Simulation summary

Task: estimate the WC result for trigonal GaAl2As3 [P3m1].
Answer: calculated lowest direct band-gap energy E_dir 0.992 eV

Task: estimate the SevenNet-l3i5 (machine-learned potential) result for rhombohedral Nb7Pt [R-3m].
Answer: formation energy from the elements -0.13 eV atom⁻¹

Q: What does r2SCAN-L give for tetragonal RuCuAl3 [I4mm]?
A: The reflectance R at λ = 589 nm is 47.05 %, the index of refraction n for 589 nm light is 3.191, the extinction coefficient at 589 nm is 2.558, the index of refraction n for 193 nm light is 1.412 and the extinction coefficient at 193 nm is 2.561.

Task: estimate the MACE-MPA-0 (machine-learned potential) result for orthorhombic Ce2Au2O2TeS [Imma].
Answer: lowest Γ-point phonon frequency excluding acoustic modes (imaginary reported as negative) -43.42 cm^-1

Task: estimate the DFT (PBEsol) result for monoclinic LaInTeSe [Pm].
Answer: V/N 27.9 Å³/atom

Task: estimate the r2SCAN+SOC result for tetragonal Y2AuPd3 [P4mm] (remark: doubtful).
Answer: density of states within about 0.2 eV of the Fermi energy 0.394 states/eV per atom

Q: What does DFT (PBEsol) give for BaCu4Se3 [Cmcm]?
A: The formation energy from the elements is -0.59 eV atom⁻¹.

Q: What does SevenNet-l3i5 (machine-learned potential) give for Fe3Al2Si [P-3m1] (+1% biaxial strain in the (0001) plane)?
A: The V/N is 11.4 Å³/atom.

Q: What does GFN1-xTB (tight binding) give for MoW6 [C2/m]?
A: The bulk elastic modulus is 248 GPa.

Task: estimate the TASK result for tetragonal Sr4CdS5 [I4/mmm].
Answer: m_h* (harmonic average over directions) 0.761 m_e

Q: What does DFT (r2SCAN) give for orthorhombic Nb6Mo5Ti [Immm]?
A: The ρ is 8.942 g/cc, the average nearest-neighbour interatomic distance is 2.777 Å, the lattice parameter a is 4.556 Å, the unit-cell parameter b is 6.464 Å, the lattice constant c is 13.69 Å and the average distance from the Ti site to its 14 nearest neighbors is 2.987 Å.

Q: What does DFT (r2SCAN) give for orthorhombic PbCu3Te2Se2 [Fmm2]?
A: The ρ is 6.561 g/cc, the average nearest-neighbour interatomic distance is 2.481 Å, the lattice parameter a is 8.241 Å, the unit-cell parameter b is 8.364 Å, the lattice constant c is 11.91 Å and the average distance from the Te site to its 3 nearest neighbors is 2.556 Å.